First-principles data

OsAl2(001) deposited on copper scandium oxide (10-10) / r2SCAN+rVV10 / separation work: 1.89 J/m^2 / minimum interfacial distance: 1.79 Å / interfacial dipole: -0.30 eV